Calculated properties

## Fe-Rh compound FeRh<sub>3</sub> [P6<sub>3</sub>/mmc]
r2SCAN meta-GGA results
ρ: 11.25 g/cm³
decomposition energy ΔE<sub>d</sub> (compound minus competing phases): 20 meV per atom
total density of states (TDOS) at E<sub>F</sub>: 0.70 per eV per atom

## radium lanthanum tantalum oxide (Ra<sub>2</sub>LaTaO<sub>6</sub>) [I4/m]
r2SCAN meta-GGA results
ρ: 8.60 g/cm³
decomposition energy ΔE<sub>d</sub> (compound minus competing phases): -46 meV per atom
cohesive energy of the solid: 6.51 eV atom⁻¹

## barium lanthanum niobium oxide (Ba<sub>2</sub>LaNbO<sub>6</sub>) [P2<sub>1</sub>/c]
r2SCAN meta-GGA results
ρ: 6.18 g/cm³
cohesive energy of the solid: 6.44 eV atom⁻¹

## Ba-Au-Bi compound Ba<sub>2</sub>AuBi<sub>4</sub> [Amm2]
DFT (PBE) results
ρ: 8.82 g/cm³
decomposition energy ΔE<sub>d</sub> (compound minus competing phases): 55 meV per atom
cohesive energy of the solid: 3.00 eV atom⁻¹
total density of states (TDOS) at E<sub>F</sub>: 0.62 per eV per atom

## lead lanthanum copper sulfide (PbLaCuS<sub>3</sub>) [Cmcm]
r²SCAN+rVV10 results
ρ: 6.02 g/cm³
cohesive energy of the solid: 4.76 eV atom⁻¹
experiment: PbLaCuS3 (orthorhombic): density = 6.341 g/cm³ (single crystal, calculated from X-ray cell)

## lithium molybdenum oxide (Li<sub>4</sub>MoO<sub>5</sub>) [P-1]
r2SCAN meta-GGA results
ρ: 3.85 g/cm³
decomposition energy ΔE<sub>d</sub> (compound minus competing phases): 11 meV per atom
cohesive energy of the solid: 4.90 eV atom⁻¹

## O3-NaCoO<sub>2</sub>
r²SCAN+U results
ρ: 5.09 g/cm³
decomposition energy ΔE<sub>d</sub> (compound minus competing phases): -78 meV per atom

## Ca-Cd-In compound Ca<sub>2</sub>CdIn [Fm-3m]
r2SCAN meta-GGA results
ρ: 4.55 g/cm³
decomposition energy ΔE<sub>d</sub> (compound minus competing phases): -10 meV per atom
cohesive energy of the solid: 2.41 eV atom⁻¹
total density of states (TDOS) at E<sub>F</sub>: 0.46 per eV per atom

## Rh-Ir-Sn compound RhIrSn<sub>2</sub> [P-3m1]
r2SCAN meta-GGA results
ρ: 11.49 g/cm³
decomposition energy ΔE<sub>d</sub> (compound minus competing phases): 2 meV per atom
cohesive energy of the solid: 5.14 eV atom⁻¹
total density of states (TDOS) at E<sub>F</sub>: 0.37 per eV per atom

## potassium phosphide (K<sub>2</sub>P<sub>3</sub>) [Fmmm]
r²SCAN+rVV10 results
ρ: 2.03 g/cm³
decomposition energy ΔE<sub>d</sub> (compound minus competing phases): -34 meV per atom
cohesive energy of the solid: 3.06 eV atom⁻¹

## Ba2CdCl6 [P-62m]
r²SCAN+rVV10 results
ρ: 4.33 g/cm³
decomposition energy ΔE<sub>d</sub> (compound minus competing phases): 78 meV per atom
cohesive energy of the solid: 3.94 eV atom⁻¹

## Li-In compound Li<sub>7</sub>In [Fm-3m]
r2SCAN meta-GGA results
ρ: 1.77 g/cm³
decomposition energy ΔE<sub>d</sub> (compound minus competing phases): 24 meV per atom
cohesive energy of the solid: 1.82 eV atom⁻¹
total density of states (TDOS) at E<sub>F</sub>: 0.45 per eV per atom

## K-Pd-Sn compound KPdSn [P4/nmm]
r2SCAN meta-GGA results
ρ: 4.93 g/cm³
cohesive energy of the solid: 3.17 eV atom⁻¹
total density of states (TDOS) at E<sub>F</sub>: 0.294 per eV per atom

## Sr-Cu-Zn compound Sr<sub>4</sub>Cu<sub>3</sub>Zn [P-6m2]
r2SCAN meta-GGA results
ρ: 3.94 g/cm³
cohesive energy of the solid: 2.65 eV atom⁻¹

## Mg-Pt-Pb compound MgPtPb [F-43m]
r2SCAN meta-GGA results
ρ: 10.61 g/cm³
decomposition energy ΔE<sub>d</sub> (compound minus competing phases): 80 meV per atom
cohesive energy of the solid: 3.93 eV atom⁻¹
total density of states (TDOS) at E<sub>F</sub>: 0.42 per eV per atom

## KI<sub>3</sub>Br<sub>2</sub> [P2<sub>1</sub>/m]
r2SCAN meta-GGA results
ρ: 3.55 g/cm³
decomposition energy ΔE<sub>d</sub> (compound minus competing phases): 19 meV per atom
cohesive energy of the solid: 1.91 eV atom⁻¹

## Ba<sub>3</sub>(BO<sub>3</sub>)P [P6<sub>3</sub>/mmc]
r2SCAN meta-GGA results
ρ: 4.65 g/cm³
decomposition energy ΔE<sub>d</sub> (compound minus competing phases): -34 meV per atom
cohesive energy of the solid: 5.53 eV atom⁻¹

## Sr2SnSe4 [I-42d]
r²SCAN+rVV10 results
ρ: 4.18 g/cm³
cohesive energy of the solid: 4.08 eV atom⁻¹

## calcium palladium germanide (CaPd<sub>2</sub>Ge<sub>2</sub>) [I4/mmm]
DFT (PBEsol) results
ρ: 7.18 g/cm³
total density of states (TDOS) at E<sub>F</sub>: 0.52 per eV per atom

## SrSb2O2S2 [C2/m]
r²SCAN+rVV10 results
ρ: 4.65 g/cm³
cohesive energy of the solid: 4.18 eV atom⁻¹

## Ba-Au-Bi compound Ba<sub>2</sub>AuBi<sub>2</sub> [Imm2]
DFT (PBE) results
ρ: 7.67 g/cm³
decomposition energy ΔE<sub>d</sub> (compound minus competing phases): 72 meV per atom
cohesive energy of the solid: 3.15 eV atom⁻¹
total density of states (TDOS) at E<sub>F</sub>: 0.42 per eV per atom

## Na-Hg compound NaHg [Cmmm]
DFT (PBEsol) results
ρ: 7.54 g/cm³
total density of states (TDOS) at E<sub>F</sub>: 0.35 per eV per atom

## K2Zr(PO4)2 [P-3]
r2SCAN meta-GGA results
ρ: 2.85 g/cm³
decomposition energy ΔE<sub>d</sub> (compound minus competing phases): -22 meV per atom
cohesive energy of the solid: 5.66 eV atom⁻¹

## LaLuHg2 [P4/mmm]
DFT (PBE) results
ρ: 10.99 g/cm³
decomposition energy ΔE<sub>d</sub> (compound minus competing phases): 2 meV per atom
cohesive energy of the solid: 2.67 eV atom⁻¹
total density of states (TDOS) at E<sub>F</sub>: 0.95 per eV per atom